Simulation summary

tetragonal AlGaHgS4 (I-4); r2SCAN; hole eff. mass (ab plane): 1.7 m0; hole effective mass along c: 1.7 m0
triclinic C4H6N2O4S (P-1); r²SCAN+rVV10; hole effective mass at 19° from the a* axis: 20 m0; hole effective mass at 20° from the c axis: 33 m0
C14H14Cu2I2N4 (P-1); r²SCAN+rVV10; valence-band hole effective mass at an angle of 7° to a: 5.5 m0; hole eff. mass (14° from ab-plane normal): 8.9 m0; hole mass 22° off [01−1]: 36 m0
triclinic C9H14Cl4 (P-1); r²SCAN+rVV10; valence-band hole effective mass at an angle of 10° to a: 12 m0; hole effective mass at 10° from the c axis: 30 m0
orthorhombic CaIn2Te4 (Cccm); r²SCAN+rVV10; effective hole mass parallel to b: 0.36 m0; hole effective mass along c: 0.67 m0; hole eff. mass (a direction): 0.88 m0
triclinic C14H9IN2 (P-1); r²SCAN+rVV10; hole effective mass at 28° from the a* axis: 20 m0; hole mass 10° off [110]: 40 m0
monoclinic O2SScY (P21/m); r2SCAN; effective hole mass parallel to b: 0.43 m0; hole eff. mass (20° from ab-plane normal): 2.5 m0; valence-band hole effective mass at an angle of 20° to a: 8.2 m0
orthorhombic CH2O2·HF (Pnma); r²SCAN+rVV10; hole eff. mass (a direction): 1.9 m0; hole effective mass along c: 3.9 m0; effective hole mass parallel to b: 38 m0
monoclinic AcSSe (P21/c); r²SCAN+rVV10; hole effective mass along c: 0.12 m0; effective hole mass parallel to b: 0.24 m0; hole eff. mass (a direction): 12 m0
monoclinic Cl11NRe2S2 (C2/c); r²SCAN+rVV10; hole eff. mass (13° from ab-plane normal): 21 m0
orthorhombic AsCl2Rb5S4 (Amm2); r²SCAN+rVV10; effective hole mass parallel to b: 1.9 m0; hole effective mass along c: 3.3 m0
monoclinic Cd2HgTe3 (Cc); r²SCAN+rVV10; hole mass 3° off [101]: 0.52 m0; hole mass 3° off [10−1]: 0.54 m0; effective hole mass parallel to b: 0.57 m0
monoclinic CoF9Pd2 (C2); r²SCAN+U; valence-band hole effective mass at an angle of 20° to a: 1.7 m0; effective hole mass parallel to b: 2.3 m0; hole eff. mass (20° from ab-plane normal): 5.7 m0
orthorhombic CsOCN (cesium cyanate) (Ima2); r2SCAN; effective hole mass parallel to b: 6.3 m0; hole effective mass along c: 8.6 m0; hole eff. mass (a direction): 8.6 m0
triclinic C13H11NO4 (P-1); r²SCAN+rVV10; hole effective mass at 10° from the b axis: 6.7 m0; hole effective mass at 22° from the a* axis: 24 m0; hole mass 9° off [10−1]: 40 m0
monoclinic In5S8Tl (Cm); r2SCAN; hole effective mass at 13° from the c axis: 0.95 m0; effective hole mass parallel to b: 1.9 m0; hole effective mass at 13° from the a* axis: 5.4 m0
orthorhombic AlNa3P2 (Ibam); r2SCAN; hole effective mass along c: 0.80 m0; hole eff. mass (a direction): 2.4 m0; effective hole mass parallel to b: 7.7 m0
C6H7IN2S (P-1); r²SCAN+rVV10; hole eff. mass (a direction): 0.49 m0
monoclinic VP3O9 (vanadium(III) metaphosphate) (Cc); r²SCAN+U; hole effective mass at 5° from the a* axis: 4.8 m0; hole effective mass at 5° from the c axis: 37 m0
tetragonal N5PmSm4 (I4); r2SCAN; hole eff. mass (ab plane): 0.51 m0; hole effective mass along c: 0.47 m0
tetragonal AlO4Ti2 (I-4); r²SCAN+U; hole eff. mass (ab plane): 8.0 m0; hole effective mass along c: 30 m0
monoclinic DyF7Pt (P21/c); r2SCAN; hole effective mass at 11° from the a* axis: 4.9 m0; effective hole mass parallel to b: 9.5 m0; hole effective mass at 11° from the c axis: 12 m0
monoclinic C16H19OP (Pc); r²SCAN+rVV10; hole eff. mass (11° from ab-plane normal): 9.3 m0; effective hole mass parallel to b: 12 m0; valence-band hole effective mass at an angle of 11° to a: 16 m0
orthorhombic LaO9Ta3 (Pnma); r2SCAN; hole effective mass along c: 2.3 m0; effective hole mass parallel to b: 2.4 m0; hole eff. mass (a direction): 2.9 m0
As2Te3O11 (P-1); r²SCAN+rVV10; hole mass 19° off [110]: 1.6 m0; hole effective mass at 19° from the a* axis: 2.1 m0; hole eff. mass (16° from ab-plane normal): 6.4 m0
triclinic C6H9IS3 (P-1); r²SCAN+rVV10; hole effective mass at 2° from the b axis: 4.7 m0; hole effective mass at 4° from the a* axis: 36 m0
tetragonal Ba3Cu2F2O4 (I4/mmm); r2SCAN; hole eff. mass (ab plane): 0.34 m0
NASICON lithium titanium phosphate; r2SCAN; hole eff. mass (ab plane): 1.5 m0; hole effective mass along c: 7.1 m0
tetragonal CaCdF6Hg (P42nm); r2SCAN; hole eff. mass (ab plane): 2.6 m0; hole effective mass along c: 18 m0
RbCrW2O8 (P-3m1); r²SCAN+U; hole eff. mass (ab plane): 3.4 m0
tetragonal CdFrP (P4/nmm); r²SCAN+rVV10; hole eff. mass (ab plane): 0.40 m0; hole effective mass along c: 16 m0
tetragonal Br5InTl2 (I4mm); r²SCAN+rVV10; hole eff. mass (ab plane): 2.5 m0; hole effective mass along c: 3.3 m0